Computed values

Q: What does PBEsol give for 21R-silicon carbide in R3m?
A: The lattice constant a is 3.079 Å, the lattice constant c is 52.86 Å, the density is 3.223 g/cm³, the mean distance to the nearest neighbour is 1.885 Å and the shortest distance from Si to another atom is 1.884 Å.
When it is measured, a = 3.08, c = 52.89 Å (21R). When SiC (2H wurtzite, P63mc) is measured, the density is 3.2 g/cm³ (single crystal, X-ray density, X-ray diffraction).

Q: What does PBE+D3(BJ) give for W4S7Te in Cm?
A: The lattice constant a is 11.05 Å, the lattice constant b is 6.383 Å, the lattice constant c is 6.534 Å, the density is 8.152 g/cm³, the mean distance to the nearest neighbour is 2.433 Å and the β of the conventional cell is 106.1 °.

Q: What does PBEsol give for calcite-type zinc carbonate (uniaxial strain ε = +1% along [11̄00])?
A: The lattice constant a is 4.687 Å, the lattice constant c is 14.82 Å, the density is 4.459 g/cm³, the mean distance to the nearest neighbour is 1.452 Å, the shortest distance from Zn to its first shell of neighbours is 2.095 Å and the longest distance from Zn to its first shell of neighbours is 2.116 Å.
In experiments on unstrained ZnCO3 (calcite type (smithsonite), R-3c), a = 4.653, c = 15.025 Å (299 K, X-ray diffraction). In experiments on unstrained ZnCO3 (hexagonal, R-3c), the density is 4.4 g/cm³ (293 K).

Q: What does PBEsol give for tetragonal Fe₃PtNi in P4mm?
A: The lattice constant a is 2.651 Å, the lattice constant c is 17.06 Å, the density is 11.67 g/cm³ and the mean distance to the nearest neighbour is 2.510 Å.

Q: What does r²SCAN give for orthorhombic CuInSnO₄ in Pmc2₁ (5 GPa)?
A: The lattice constant a is 3.165 Å, the lattice constant b is 9.554 Å, the lattice constant c is 5.361 Å, the density is 7.397 g/cm³, the mean distance to the nearest neighbour is 2.093 Å and the shortest distance from Cu to its first shell of neighbours is 2.148 Å.

Q: What does rVV10 give for MgSn3Zn2O6 in P3m1?
A: The lattice constant a is 3.404 Å, the lattice constant c is 19.17 Å, the density is 5.242 g/cm³ and the mean distance to the nearest neighbour is 2.097 Å.

Task: estimate the PBEsol result for a 2D sheet of phosphorus (uniaxial ε = +0.8% along the shortest lattice translation).
Answer: lattice constant a 3.315 Å, lattice constant b 4.392 Å, mean distance to the nearest neighbour 2.225 Å, height between the outermost atoms 2.124 Å, shortest distance from P to its first shell of neighbours 2.225 Å and longest distance from P to its first shell of neighbours 2.240 Å

Q: What does PBE+D3(BJ) give for trigonal WMo₃S₃Se₅ in P3m1?
A: The lattice constant a is 3.229 Å, the lattice constant c is 24.98 Å, the density is 7.091 g/cm³, the mean distance to the nearest neighbour is 2.467 Å, the shortest distance from Se to its first shell of neighbours is 2.517 Å and the longest distance from Se to its first shell of neighbours is 2.535 Å.